First-principles data

SbS2 (C2/m) (+1% biaxial strain in the (001) plane, other dimensions held) was studied in r²SCAN+D3(BJ) (remark: doubtful: the cell may not be fully relaxed; without LO-TO splitting), where its highest optical phonon frequency at Γ equals 482 1/cm.